First-principles data

Formula, Case, Functional, Remark, Result
*SiH2N(CH3)2 → *N(CH3)2 + *SiH2 on the Si-terminated (110) facet of Mo5Si3, -, optB88-vdW//rev-vdW-DF2, the same calculation in rev-vdW-DF2 missed its lab check, barrier height from the adsorbed reactant to the transition state 0.89 eV
*CH3OH → *CH3 + *OH on the Al-terminated (100) facet of RuAl, -, RPBE//rev-vdW-DF2, a structure isn't fully relaxed, barrier height from the adsorbed reactant to the transition state 0.84 eV; transition-state energy referenced to the vapour-phase reactant 0.54 eV
reaction Hacac* → acac* + H* on Si-terminated IrSi(011) (axes b < a < c), "Hacac: acetylacetone (enol), acac: acetylacetonate", rev-vdW-DF2, this method missed its lab check, barrier height from the adsorbed reactant to the transition state 0.30 eV; transition-state energy referenced to the vapour-phase reactant -1.43 eV
Rh(C2H4)F5(a) → RhF5(a) + C2H4(a) on the rhodium (111) surface, -, RPBE//rev-vdW-DF2, -, barrier height from the adsorbed reactant to the transition state 1.57 eV
dissociation of adsorbed SiI3 into SiI2* and I* on Si-terminated t-MoSi2(112) (tetragonal), -, RPBE//rev-vdW-DF2, -, barrier height from the adsorbed reactant to the transition state 0.45 eV
reaction Ir(cyclo[CCH2CH2CHCHCH2CH2CH])* → Ir* + cyclo[CCH2CH2CHCHCH2CH2CH]* on Ir(111) precovered with 3.9 O per nm², lateral cell area: 1.03 nm², r²SCAN+rVV10//rev-vdW-DF2, "the same calculation in rev-vdW-DF2 missed its lab check on clean surfaces' barriers; the saddle has no imaginary mode on a rigid slab; the layer rearranges into a higher form than its reference, and a lower one may exist; the barrier may be too low, as DFT didn't follow the whole path; DFT didn't follow the whole path", "barrier height from the adsorbed reactant to the transition state 2.14 eV; reverse E_a relative to isolated adsorbed products 1.36 eV; TS energy shift, covered minus clean surface, gas-referenced 0.42 eV"
surface step SiCl(ads) → Cl(ads) + Si(ads) on Mo3Si(110) with Si termination, -, r²SCAN+rVV10//rev-vdW-DF2, the same calculation in rev-vdW-DF2 missed its lab check, barrier height from the adsorbed reactant to the transition state 0.36 eV
decomposition of adsorbed COH to adsorbed OH and adsorbed atomic carbon on the Pt(111) surface, -, RPBE//rev-vdW-DF2, -, barrier height from the adsorbed reactant to the transition state 2.16 eV
reaction Ru(acac)* → Ru(CH3C(O)CHC(CH2)O)* + H* on Ru(0001), acac: acetylacetonate, rev-vdW-DF2, this method missed its lab check, barrier height from the adsorbed reactant to the transition state 0.23 eV
reaction Rh(CH3C(O)CHC(CH2)O)* → Rh* + CH3C(O)CHC(CH2)O* on Si-terminated MnP-type RhSi(011) (axes b < a < c), -, r²SCAN+rVV10//rev-vdW-DF2, the same calculation in rev-vdW-DF2 missed its lab check, barrier height from the adsorbed reactant to the transition state 1.19 eV
the reaction CH3CH2CH2CH3* → CH3CH2CH2CH2* + H* on Co/Si-terminated CoSi(100), -, r²SCAN+rVV10//rev-vdW-DF2, "the same calculation in rev-vdW-DF2 missed its lab check; the barrier may be too low, as DFT didn't follow the whole path; the slab's lower magnetic state isn't used", barrier height from the adsorbed reactant to the transition state 0.76 eV; transition-state energy referenced to the vapour-phase reactant 0.12 eV
the reaction CH3CH2CHC* → CH3CHCHC* + H* on Ru/Si-terminated CsCl-type RuSi(110), -, RPBE//rev-vdW-DF2, -, barrier height from the adsorbed reactant to the transition state 1.45 eV
reaction SiN(C(CH3)(NCH3))(CH3)* → Me-amd* + Si* on Ni/Si-terminated NiSi(111), "Me-amd: N,N'-dimethylacetamidinate", rev-vdW-DF2, this method missed its lab check; the surface itself rearranges, barrier height from the adsorbed reactant to the transition state 0.66 eV
SiI3CH3* → CH3* + SiI3* on Si-terminated PtSi(011) (b < a < c), -, RPBE//rev-vdW-DF2, "only an estimate, as no saddle converged; further bonds break past the saddle; the reactant is unbound in this method, so this means little", barrier height from the adsorbed reactant to the transition state 1.27 eV
surface reaction Al(N(CH3)2)2(Me-amd)(ads) → Al(N(CH3)2)(Me-amd)(ads) + N(CH3)2(ads) on Al/Ir-terminated IrAl(110), "Me-amd: N,N'-dimethylacetamidinate", RPBE//rev-vdW-DF2, -, barrier height from the adsorbed reactant to the transition state 0.80 eV; transition-state energy referenced to the vapour-phase reactant 0.37 eV
"MoF* + * → Mo* + F* on Mo(110), with * a surface site", -, rev-vdW-DF2, this method missed its lab check, barrier height from the adsorbed reactant to the transition state 0.58 eV
elementary step SiHCH2CHCH2* + * → SiCH2CHCH2* + H* on NiSi2(111) with Si termination, -, r²SCAN+rVV10//rev-vdW-DF2, the same calculation in rev-vdW-DF2 missed its lab check, barrier height from the adsorbed reactant to the transition state 0.88 eV
surface reaction Al(CH3)2_ads → Al(CH3)_ads + CH3_ads at the Al/Sc-terminated (111) surface of Al3Sc, -, rev-vdW-DF2, this method missed its lab check, barrier height from the adsorbed reactant to the transition state 0.84 eV
Al(Me-amd)Cl* → Al(Me-amd)* + Cl* on the Al/Rh-terminated RhAl(110) surface, "Me-amd: N,N'-dimethylacetamidinate", r²SCAN+rVV10//rev-vdW-DF2, the same calculation in rev-vdW-DF2 missed its lab check, barrier height from the adsorbed reactant to the transition state 0.30 eV
reaction cyclo[CH2CH2CH2CHCHCH]* → chd* + H* on Si-terminated TiSi(210) (axes b < c < a), "chd: 1,3-cyclohexadiene", optB88-vdW//rev-vdW-DF2, the same calculation in rev-vdW-DF2 missed its lab check, barrier height from the adsorbed reactant to the transition state 0.91 eV
decomposition of chemisorbed or physisorbed AlH(CH2CHCH2) to surface-bound Al(CH2CHCH2) and H on Al/Co-terminated CoAl(110), -, rev-vdW-DF2, this method missed its lab check, barrier height from the adsorbed reactant to the transition state 0.03 eV
elementary step SiI2* + * → SiI* + I* on CoSi2(111) with Si termination, -, optB88-vdW//rev-vdW-DF2, the same calculation in rev-vdW-DF2 missed its lab check, barrier height from the adsorbed reactant to the transition state 0.22 eV; transition-state energy referenced to the vapour-phase reactant -2.18 eV
the reaction NCHCHN* → CHCHN* + N* on Al/Ni-terminated NiAl(110), -, optB88-vdW//rev-vdW-DF2, the same calculation in rev-vdW-DF2 missed its lab check, barrier height from the adsorbed reactant to the transition state 1.82 eV
CH3CH(CH3)NC(CH3)NC(CH3)2O* dissociation to CH3CH(CH3)NC(CH3)NC(CH3)CH3* + O* at the (111) surface of copper, -, RPBE//rev-vdW-DF2, the top lies below the separated reactants or products, barrier height from the adsorbed reactant to the transition state 0.76 eV